* AgIn2AsSe2 in I-4m2: r2SCAN+rVV10 per-atom electron population of the occupied Ag(4d) states 9.8, silver 4d band centre (filled states only, valence band top at zero) -3.31 eV, per-atom electron population of the occupied In(5s) states 1.0, indium 5s band centre (filled states only, valence band top at zero) -6.18 eV, per-atom electron population of the occupied In(5p) states 1.6, per-atom electron population of the occupied As(4s) states 1.5
* CaGaNbO5 in C2/c: r²SCAN per-atom electron population of the occupied O(2p) states 5.0, oxygen 2p band centre (filled states only, valence band top at zero) -1.96 eV
* C30H28N2NiS4 in P-1: r2SCAN+rVV10 per-atom electron population of the occupied C(2p) states 2.8, carbon 2p band centre (filled states only, valence band top at zero) -5.65 eV, per-atom electron population of the occupied S(3p) states 4.3, sulfur 3p band centre (filled states only, valence band top at zero) -3.22 eV
* rubidium mercury telluride (RbHgTe) in Imm2: r2SCAN+rVV10 per-atom electron population of the occupied Te(5p) states 5.1, normalized first moment of the occupied Te 5p projected density of states about E_F -2.14 eV
* Tl3PaF8 in Pm-3m: r²SCAN per-atom electron population of the occupied Tl(6s) states 1.9, thallium 6s band centre (filled states only, valence band top at zero) -1.53 eV, per-atom electron population of the occupied Tl(6p) states 0.4, thallium 6p band centre (filled states only, valence band top at zero) -3.03 eV, per-atom electron population of the occupied Pa(6d) states 1.3, protactinium 6d band centre (filled states only, valence band top at zero) -3.93 eV
* Ba-La-Ru-In compound BaLaRuIn2 in P4/mmm: r²SCAN per-atom electron population of the occupied Ba(5p) states 5.9, normalized first moment of the occupied Ba 5p projected density of states about E_F -14.46 eV, per-atom electron population of the occupied La(5d) states 2.2, normalized first moment of the occupied La 5d projected density of states about E_F -2.31 eV, per-atom electron population of the occupied La(4f) states 0.3, normalized first moment of the occupied La 4f projected density of states about E_F -1.29 eV
* CrAsSe3 in Pnma: r2SCAN+rVV10 per-atom electron population of the occupied Cr(3d) states 4.7, chromium 3d band centre (filled states only, valence band top at zero) -2.05 eV, per-atom electron population of the occupied As(4s) states 1.9, arsenic 4s band centre (filled states only, valence band top at zero) -10.79 eV, per-atom electron population of the occupied As(4p) states 2.8, per-atom electron population of the occupied Se(4p) states 4.4
* Sn4As3Se in Cmmm: r2SCAN+rVV10 per-atom electron population of the occupied Sn(5s) states 1.6, normalized first moment of the occupied Sn 5s projected density of states about E_F -6.65 eV, per-atom electron population of the occupied Sn(5p) states 2.0, per-atom electron population of the occupied As(4s) states 1.7, normalized first moment of the occupied As 4s projected density of states about E_F -10.93 eV, per-atom electron population of the occupied As(4p) states 3.6
* LaMgCuGa2 in I-4m2: r²SCAN per-atom electron population of the occupied La(5d) states 2.2, normalized first moment of the occupied La 5d projected density of states about E_F -1.88 eV, per-atom electron population of the occupied La(4f) states 0.1, normalized first moment of the occupied La 4f projected density of states about E_F -1.34 eV, per-atom electron population of the occupied Cu(3d) states 9.7, normalized first moment of the occupied Cu 3d projected density of states about E_F -2.76 eV
* Sc6Hf2Zr in P-6m2: r²SCAN per-atom electron population of the occupied Sc(3d) states 1.8, normalized first moment of the occupied Sc 3d projected density of states about E_F -0.91 eV, per-atom electron population of the occupied Hf(5d) states 3.1, normalized first moment of the occupied Hf 5d projected density of states about E_F -1.26 eV, per-atom electron population of the occupied Zr(4d) states 3.2, normalized first moment of the occupied Zr 4d projected density of states about E_F -1.18 eV
* Pb4Hf2Sb2O13 in Imm2: r²SCAN per-atom electron population of the occupied Sb(5s) states 0.7, antimony 5s band centre (filled states only, valence band top at zero) -8.14 eV, per-atom electron population of the occupied Sb(5p) states 1.0, antimony 5p band centre (filled states only, valence band top at zero) -4.78 eV, per-atom electron population of the occupied O(2p) states 5.0, oxygen 2p band centre (filled states only, valence band top at zero) -2.36 eV
* Ba-Pd-In-Ga compound BaPd2InGa in P4/nmm: r²SCAN per-atom electron population of the occupied Ba(5p) states 5.9, normalized first moment of the occupied Ba 5p projected density of states about E_F -13.59 eV, per-atom electron population of the occupied Pd(4d) states 9.4, normalized first moment of the occupied Pd 4d projected density of states about E_F -3.07 eV, per-atom electron population of the occupied In(5s) states 1.4, normalized first moment of the occupied In 5s projected density of states about E_F -5.59 eV